| Compound | Space group | Case | Functional | Result | lab value |
|---|---|---|---|---|---|
| Cd2TeCl2 | P-3m1 | - | HSE06+D3(BJ) | theoretical smallest direct gap 1.283 eV | - |
| Ga4Al3InAs6Sb2 | Cm | - | r2SCANh | theoretical smallest direct gap 1.067 eV | - |
| monoclinic Ba₂CaMgCd₂P₂As₂ | Cm | - | DFT-PBEsol | theoretical smallest direct gap 0.825 eV | - |
| monoclinic PtCuO₂ | P2/m | - | DFT-HSE06 | theoretical smallest direct gap 1.400 eV | - |
| orthorhombic ScHfNO₂ | I2₁2₁2₁ | - | PBE0 | theoretical smallest direct gap 4.756 eV | - |
| tetragonal ordered In₀.₆Ga₀.₄Sb | I4̄m2 | shear strain of +3% between the [110] and [001] directions | DFT-HSE06 | theoretical smallest direct gap 0.205 eV | - |
| monoclinic Au₂ZnSiS₄ | Pc | - | DFT-r2SCAN | theoretical smallest direct gap 2.572 eV | - |
| CH8AsN3O4 | P21/c | at 8 GPa | DSH | theoretical smallest direct gap 7.834 eV | - |
| CuBiSeTe | R-3m | - | LDA (VWN) | theoretical smallest direct gap 0.218 eV | - |
| monoclinic Cd₂Zn₄STe₂Se₃ | Cm | -1% (001) biaxial strain | DFT-HSE06 | theoretical smallest direct gap 1.807 eV; energy relative to the unstrained cell 2.045 meV/atom; mean in-plane stress, positive in tension -1.087 GPa | - |
| delafossite AgAlO₂ | R3̄m | uniaxial strain ε = +1.5% along [112̄0] | DSH | theoretical smallest direct gap 5.000 eV; median energy of the optical transitions 7.334 eV | - |
| monoclinic BaPd₂S₄ | P2₁/m | +1.6% (001) biaxial strain | GW (G0W0@PBE) | theoretical smallest direct gap 1.815 eV | - |
| orthorhombic Cd₂Be₃S₃Se₂ | Imm2 | - | SCAN | theoretical smallest direct gap 2.212 eV | - |
| hexagonal PbS | P6₃mc | +1% (0001) biaxial strain | r2SCAN-L | theoretical smallest direct gap 0.530 eV | unstrained PbS (rocksalt, Fm-3m): smallest direct gap 0.41 eV (300 K, direct) |
| Sn4GeTe5 | I4 | - | DFT-HSE06 | theoretical smallest direct gap 0.759 eV | - |
| tetragonal HfO₂ | P4₂/nmc | - | HISS | theoretical smallest direct gap 7.241 eV | HfO2 (phase not stated): smallest direct gap 5.9 eV |